Relaxed structures from a DFT study of C on Si's site near the interface of SiO2 on 4H-SiC(1-100)

They can include metastable forms and reference structures, such as a clean host or a free molecule. Learned potentials proposed many of the starting structures, and made any amorphous part.

A periodic cell (C161H8O138Si223, charge -1, net moment 1 μB), relaxed in HSE06:
530
Lattice="12.3112 10.0772 0 -12.3112 10.0772 0 -0.1149 0.7693 25.09" pbc="T T T"
Si -4.687 5.186 0.202
Si 4.499 5.254 0.172
C 7.732 6.988 0.236
C -4.544 7.093 0.214
C -7.687 7.238 0.17
C 1.482 7.186 0.249
C 4.598 7.179 0.16
H 3.041 10.023 0.184
H -9.268 10.058 0.206
Si -4.73 15.109 0.225
Si 4.536 15.391 0.181
Si 1.457 5.299 0.322
Si 1.487 15.386 0.332
C 1.507 17.281 0.258
Si -1.571 5.145 0.367
C -1.568 7.033 0.379
Si -1.573 15.2 0.377
C -1.572 17.097 0.377
C -6.682 12.949 1.004
C -6.336 14.458 1.045
Si 3.002 2.8 1.113
C -3.166 4.539 1.141
Si 6.158 7.738 1.063
Si -6.13 7.816 1.077
Si 3.055 7.754 1.137
Si 6.104 12.77 1.147
Si 3.047 12.874 1.13
C 6.077 14.663 1.059
Si -0.028 2.648 1.175
Si -3.132 2.691 1.239
C -0.024 4.533 1.188
C 3.001 4.685 1.183
Si 9.198 7.713 1.212
Si -9.238 7.791 1.153
Si -3.088 7.769 1.211
Si -0.034 7.764 1.196
C -3.107 9.642 1.195
C -0.072 9.638 1.21
C 3.049 9.624 1.207
C 6.17 9.633 1.173
C 9.186 9.624 1.195
C -9.25 9.663 1.23
C -6.119 9.694 1.228
Si 0.01 12.723 1.176
C -3.158 14.595 1.16
C 0.002 14.616 1.185
C 3.048 14.772 1.192
Si -0.032 17.834 1.192
C -0.076 19.713 1.211
Si -3.112 12.745 1.302
C -7.707 12.28 1.913
C 1.517 2.088 2.038
Si -7.681 10.339 2.034
Si 1.506 10.273 2.046
Si 4.599 10.272 2.029
C 1.562 12.167 2.036
C 4.564 12.177 2.01
C -1.578 2.071 2.083
Si 10.718 10.25 2.107
Si -10.81 10.277 2.057
Si -4.597 10.308 2.148
Si -1.584 10.275 2.112
Si 7.664 10.251 2.1
C -1.5 12.159 2.098
C 7.633 12.154 2.079
C -4.494 12.087 2.192
C 6.149 7.069 2.845
Si 6.113 5.143 2.86
Si -6.196 5.226 2.88
Si -3.129 5.213 2.925
Si 3.043 5.245 2.948
C -6.153 7.125 2.865
C 3.054 7.132 2.924
Si -3.134 15.267 2.928
C 3.064 17.225 2.932
Si -0.03 5.2 2.956
C -3.098 7.105 2.96
C -0.024 7.099 2.953
Si -0.025 15.272 2.957
Si 3.054 15.337 2.956
C -3.098 17.169 2.966
C -0.02 17.176 2.951
Si -1.569 2.698 3.84
Si 1.519 2.707 3.813
C -4.665 4.591 3.808
C -1.584 4.585 3.823
C 1.511 4.595 3.846
C 4.583 4.598 3.812
Si -4.638 7.737 3.829
Si -1.561 7.735 3.844
Si 1.516 7.745 3.827
Si 4.611 7.731 3.778
Si 7.662 7.708 3.81
Si -7.696 7.771 3.785
C -10.809 9.636 3.832
C 1.507 9.634 3.827
C 4.603 9.627 3.807
C -7.709 9.664 3.813
Si -7.698 12.795 3.765
Si -4.617 12.752 3.824
Si 1.526 12.782 3.82
Si 4.58 12.786 3.8
Si 7.654 12.78 3.834
C -4.662 14.652 3.816
C -1.575 14.662 3.829
C 1.522 14.675 3.848
C 4.593 14.679 3.809
Si -1.561 17.8 3.843
Si 1.517 17.826 3.829
C -4.631 9.602 3.886
C -1.568 9.62 3.868
C 7.667 9.606 3.853
C 10.737 9.613 3.863
Si -1.555 12.769 3.853
Si -0.029 0.182 4.724
C -0.026 2.079 4.71
Si 9.203 10.248 4.735
Si -9.255 10.267 4.697
Si -6.17 10.27 4.714
Si -3.1 10.267 4.749
Si -0.025 10.263 4.726
Si 3.055 10.256 4.698
Si 6.127 10.255 4.708
C 9.201 12.148 4.72
C -9.245 12.16 4.669
C -6.181 12.157 4.694
C -0.007 12.158 4.725
C 3.057 12.154 4.703
C 6.117 12.151 4.694
C -3.075 12.157 4.777
Si -4.649 5.222 5.59
Si -1.572 5.223 5.598
Si 1.509 5.224 5.615
Si 4.596 5.222 5.58
C -7.706 7.13 5.574
C -4.637 7.107 5.603
C -1.561 7.112 5.616
C 1.515 7.119 5.611
C 4.602 7.119 5.573
C 7.669 7.109 5.593
Si -4.648 15.289 5.583
Si -1.571 15.296 5.6
Si 1.51 15.302 5.618
Si 4.594 15.308 5.582
C -1.56 17.188 5.617
C 1.516 17.197 5.612
Si -9.255 12.78 6.45
Si -0.031 2.704 6.478
C -3.104 4.588 6.484
C -0.04 4.594 6.497
C 3.057 4.594 6.491
Si -9.247 7.744 6.479
Si -6.17 7.747 6.474
Si -3.099 7.742 6.495
Si -0.028 7.741 6.503
Si 3.063 7.738 6.479
Si 6.137 7.738 6.47
C -9.261 9.633 6.479
C -6.174 9.632 6.489
C -3.088 9.627 6.519
C -0.024 9.628 6.503
C 3.051 9.627 6.479
C 6.134 9.627 6.481
C 9.215 9.626 6.505
Si -6.176 12.777 6.451
Si -3.082 12.781 6.514
Si -0.025 12.781 6.491
Si 3.049 12.78 6.47
Si 6.127 12.778 6.457
Si 9.212 12.777 6.49
C -6.188 14.665 6.468
C -3.1 14.672 6.493
C -0.037 14.672 6.503
C 3.059 14.673 6.495
C 6.122 14.665 6.466
Si -3.103 17.813 6.489
Si -0.028 17.816 6.503
C -0.028 19.705 6.499
C 1.506 2.078 7.343
C -7.717 12.154 7.321
C 4.593 12.151 7.326
C -1.557 2.084 7.393
Si -10.8 10.261 7.368
Si -7.716 10.26 7.35
Si -4.632 10.263 7.372
Si -1.553 10.266 7.402
Si 1.512 10.261 7.373
Si 4.592 10.256 7.351
Si 7.673 10.259 7.367
Si 10.753 10.262 7.392
C -4.64 12.156 7.36
C -1.542 12.164 7.42
C 1.508 12.155 7.362
C 7.666 12.153 7.351
C -6.164 7.115 8.245
C 6.146 7.114 8.243
Si -6.185 15.298 8.229
Si 6.125 15.301 8.23
Si -3.1 5.226 8.259
Si -0.048 5.224 8.277
Si 3.057 5.22 8.274
C -3.096 7.117 8.272
C -0.035 7.116 8.289
C 3.064 7.115 8.268
Si -3.099 15.304 8.262
Si -0.047 15.301 8.281
Si 3.057 15.299 8.278
C -3.098 17.197 8.269
C -0.035 17.194 8.29
C 3.065 17.194 8.268
Si 1.493 2.695 9.112
C -4.653 4.593 9.092
C 1.491 4.585 9.143
Si -7.686 7.731 9.138
Si -4.633 7.747 9.148
Si 1.516 7.741 9.148
Si 4.624 7.729 9.137
Si 7.677 7.746 9.146
C -7.712 9.615 9.118
C -4.625 9.632 9.146
C 4.599 9.613 9.118
C 7.683 9.632 9.14
Si -7.715 12.78 9.068
Si -4.644 12.783 9.118
Si 1.493 12.773 9.126
Si 4.596 12.78 9.074
Si 7.666 12.783 9.114
C -4.652 14.671 9.095
C 1.493 14.664 9.148
Si 1.516 17.819 9.148
Si -1.556 2.711 9.177
C -1.581 4.602 9.208
C 4.61 4.592 9.163
Si -1.577 7.746 9.183
C -10.807 9.629 9.15
C -1.548 9.635 9.181
C 1.506 9.627 9.155
C 10.759 9.636 9.172
Si -1.55 12.789 9.193
C -1.58 14.682 9.216
C 4.611 14.67 9.164
Si -1.579 17.824 9.181
C -9.256 12.122 9.901
C 3.058 12.122 9.909
Si -9.248 10.226 9.999
Si 3.064 10.225 10.003
Si -6.179 10.263 9.985
Si -3.089 10.274 10.043
Si 6.131 10.263 9.984
Si 9.219 10.273 10.037
C -6.2 12.146 9.951
C 6.112 12.146 9.951
C -3.111 12.157 10.021
C 9.199 12.156 10.012
C -0.01 2.095 10.096
Si -0.018 10.269 10.085
C -0.005 12.173 10.114
Si -0.02 20.346 10.076
Si -4.66 5.234 10.835
Si -4.661 15.311 10.837
Si 1.483 5.233 10.907
C -7.643 7.113 10.925
C -4.628 7.132 10.932
C 1.519 7.123 10.927
C 4.668 7.112 10.924
C 7.682 7.133 10.932
Si 1.484 15.311 10.911
C 1.52 17.202 10.927
Si 4.649 5.218 10.969
Si -1.594 5.255 11.011
C -1.599 7.148 10.991
Si -1.594 15.334 11.016
Si 4.65 15.297 10.971
C -1.6 17.228 10.99
Si -9.274 12.774 11.595
Si 3.039 12.776 11.602
C 3.034 4.585 11.73
Si -6.242 12.753 11.698
Si 6.07 12.753 11.699
C 3.036 14.664 11.735
C -3.19 4.564 11.775
Si 3.112 7.694 11.765
Si -6.133 7.805 11.823
Si -0.029 7.759 11.804
Si 6.177 7.806 11.822
C -9.234 9.567 11.784
C 3.078 9.567 11.787
C -6.17 9.679 11.752
C -3.086 9.696 11.834
C 6.14 9.679 11.751
C 9.223 9.697 11.828
Si -3.1 12.764 11.787
Si 9.212 12.763 11.78
C -6.104 14.625 11.845
C -3.191 14.643 11.78
C 6.21 14.625 11.844
Si -0.029 17.838 11.801
Si 3.113 17.772 11.766
Si -0.01 2.749 11.909
C -0.045 4.645 11.918
Si -3.135 7.82 11.867
C -0.014 9.623 11.884
Si -0.008 12.829 11.921
C -0.044 14.726 11.924
Si -3.137 17.898 11.866
C -0.016 19.702 11.876
C 1.617 2.049 12.641
Si -7.717 10.28 12.637
Si 4.595 10.28 12.639
C 1.619 12.13 12.648
C -7.795 12.17 12.576
C -4.707 12.201 12.626
C 4.519 12.17 12.582
C 7.606 12.2 12.623
C -1.573 2.086 12.699
Si -10.738 10.22 12.677
Si 1.574 10.223 12.682
Si -4.66 10.335 12.659
Si 7.651 10.335 12.655
C -1.573 12.165 12.709
Si -1.546 10.293 12.786
Si 10.764 10.292 12.779
O -3.615 4.942 13.128
O -3.619 15.021 13.133
O 3.279 6.921 13.217
O 3.281 17.002 13.221
O -0.077 7.095 13.304
O -0.073 17.179 13.303
Si 2.983 5.332 13.432
Si 2.988 15.412 13.436
O -5.924 7.508 13.453
O 6.385 7.511 13.453
O -3.339 7.569 13.498
Si -5.16 14.523 13.504
Si 7.155 14.522 13.502
O -3.342 17.649 13.498
Si 0.079 5.5 13.604
Si 0.083 15.585 13.607
H -1.639 2.478 13.723
H -1.64 12.552 13.734
O 2.123 2.524 13.922
O 2.126 12.603 13.928
O -4.999 12.913 13.864
O 7.318 12.912 13.862
H -7.68 9.832 14.043
H 4.636 9.831 14.045
Si -8.55 12.858 14.106
Si 3.764 12.858 14.112
O 1.56 5.245 14.178
O -10.578 9.712 14.209
O -4.7 9.731 14.175
O 1.738 9.728 14.216
O 7.61 9.735 14.172
O 1.565 15.326 14.181
O 3.995 4.404 14.308
Si -4.652 8.106 14.322
Si 7.656 8.109 14.322
O 3.999 14.482 14.312
O -1.485 9.84 14.363
O 10.821 9.835 14.355
O -5.68 5.117 14.838
O -0.923 5.079 14.799
O -5.686 15.197 14.838
O -0.916 15.173 14.806
O -8.116 12.173 15.476
O 4.191 12.171 15.484
O 2.8 7.756 15.737
Si 1.771 9.015 15.66
Si 1.763 19.087 15.659
O 2.787 17.824 15.76
O -4.649 7.836 15.916
O 7.654 7.843 15.918
Si -1.119 9.428 15.89
Si -1.127 19.504 15.883
O 0.245 8.546 15.958
O 0.236 18.62 15.957
Si -0.978 4.687 16.366
O -7.235 6.421 16.444
Si -0.965 14.771 16.371
Si -6.202 15.249 16.363
Si 6.105 15.247 16.36
O -1.307 3.107 16.471
O 5.082 6.424 16.451
O -1.284 13.187 16.458
O -2.345 8.685 16.601
O -2.357 18.774 16.603
O -10.019 10.114 16.733
O 2.296 10.107 16.748
Si -8.317 7.539 16.835
Si 3.993 7.539 16.826
O -0.798 10.712 16.797
O 11.51 10.712 16.783
Si -8.114 12.929 16.907
Si 4.201 12.924 16.915
O 5.487 13.874 16.948
O -6.832 13.882 16.952
O 2.946 3.854 17.099
O 0.448 4.932 17.129
O -2.184 5.463 17.088
O -7.681 9.039 17.079
O 4.634 9.034 17.086
O 2.961 13.939 17.116
O 0.459 15.014 17.14
O -2.173 15.541 17.096
O -4.885 5.283 17.231
Si -3.798 8.365 17.228
Si 8.502 8.37 17.233
O -4.874 15.35 17.225
Si -0.628 2.04 17.479
Si -0.61 12.126 17.474
O 0.918 2.433 17.722
Si -8.713 10.164 17.702
Si 3.603 10.156 17.715
O 0.939 12.512 17.715
Si 1.523 3.93 17.838
Si 1.535 14.013 17.849
O -8.12 11.658 17.915
O 4.194 11.653 17.924
Si -3.52 5.543 17.996
O -4.521 9.652 17.951
O 7.777 9.651 17.968
Si -3.513 15.621 17.998
O 3.256 7.119 18.209
O 3.294 17.2 18.238
O -3.641 7.15 18.325
O -3.645 17.228 18.323
O -1.294 2.121 18.938
O -1.269 12.239 18.934
O -3.452 4.373 19.133
O -3.439 14.459 19.139
O -9.119 9.622 19.172
O 3.205 9.604 19.186
O 1.79 4.341 19.372
O 1.799 14.424 19.385
Si -4.296 10.225 19.488
Si 7.989 10.215 19.512
Si 3.331 8.024 19.553
Si -8.982 8.052 19.567
O -2.729 9.81 19.634
O 9.554 9.8 19.667
O -4.428 11.883 19.758
O 7.856 11.881 19.789
O 4.803 7.762 20.149
O -7.53 7.823 20.218
Si -3.769 13.343 20.303
Si 8.521 13.354 20.312
O 2.069 7.633 20.45
O -0.622 8.196 20.361
O -5.31 9.348 20.448
O 2.049 17.739 20.438
O -0.646 18.265 20.409
Si -1.069 2.175 20.541
O 6.976 9.321 20.465
Si -1.039 12.27 20.537
Si -1.647 9.406 20.761
Si -1.685 19.466 20.8
Si 1.175 4.357 20.866
Si 1.202 14.445 20.888
O 0.159 3.108 21.002
O 0.374 5.764 21.038
O 0.184 13.198 21.024
O -2.442 2.825 21.088
Si 0.604 7.369 21.07
Si -6.223 8.144 21.108
Si 6.088 8.068 21.077
O 11.476 10.745 21.091
O -0.789 10.754 21.052
O -2.421 12.898 21.083
O 0.4 15.849 21.07
Si 0.606 17.458 21.093
O -5.43 6.739 21.305
O 6.913 6.681 21.267
O -4.562 14.261 21.412
O 7.753 14.313 21.415
O 2.392 4.158 21.943
O -2.636 9.004 21.963
O 9.624 8.96 21.984
O 2.433 14.251 21.956
Si -4.538 5.689 22.177
Si -4.537 15.709 22.178
O -3.099 6.466 22.354
O -3.092 16.479 22.351
O 5.458 8.356 22.526
O 0.63 7.904 22.577
O -6.801 8.537 22.554
O 0.67 18 22.597
Si -2.944 7.922 23.089
O 2.922 8.991 23.141
Si -2.967 17.929 23.098
O -9.354 9.062 23.162
Si 2.695 4.519 23.493
Si 2.748 14.614 23.506
Si 4.46 8.932 23.633
O 4.041 5.429 23.742
O -5 5.484 23.727
Si 1.392 8.802 23.663
Si -7.817 9.067 23.673
O -11.555 10.322 23.705
O 0.736 10.302 23.695
O -5.008 15.492 23.72
Si 1.431 18.906 23.675
O 4.965 10.492 23.759
O 4.093 15.533 23.761
O 1.414 5.432 23.911
O 7.968 8.148 23.949
O -4.308 8.284 23.935
O -7.363 10.639 23.865
O 10.485 10.936 23.918
O -1.844 10.954 23.917
O 7.645 10.95 23.88
O 1.462 15.518 23.922
H -1.638 5.496 24.046
O -4.732 11.162 23.956
O -1.663 8.113 24.063
H -1.632 15.561 24.054
O -1.685 18.171 24.061
Si -0.34 1.04 24.59
O 2.8 3.272 24.559
Si -0.352 11.117 24.585
Si 6.173 11.18 24.577
Si 9.062 11.265 24.628
O 2.878 13.365 24.572
Si -3.255 11.335 24.654
Si -6.176 11.371 24.717
O -0.117 2.657 24.785
O -0.075 12.726 24.785
O 5.971 12.79 24.764
O 9.069 12.886 24.834
O -3.143 12.942 24.862
O -6.462 12.994 24.961
